Simulation summary

Q: What does band alignment (HSE06, as a correction to r2SCAN+rVV10) give for Pb₃O₄H₂(110) [I4̄]?
A: The limiting barrier from GaAs by HSE06 is -0.03 eV, the barrier for holes from GaAs by HSE06 at the most stable face is -0.03 eV and the barrier for electrons from GaAs by HSE06 at the most stable face is 1.88 eV.